Calculations on the (100) surface plane of sodium zinc antimonide (NaZnSb) (space group #129) (d_slab = 11.0 Å) with PBEsol yield a theoretical energy band gap of 0.00 eV. With LDA, we obtain for the (11-20) surface plane of PdK2C2 (space group #164) (d_slab = 7.8 Å) an E_vac − E_VBM of 3.17 eV. Calculations on the (111) surface plane of L12 Cu3Au (space group #221) (d_slab = 8.6 Å) with r2SCAN yield an E_surf of 1.28 J/m². Calculations on an Al substitutional on Ge (AlGe) in Mg2GeSiO6 (space group #146) (substitution level 1/4) with PBE yield a total spin moment ms of the cell of 1 Bohr magnetons and a largest local spin magnetic moment μ_spin of 0.080 Bohr magnetons.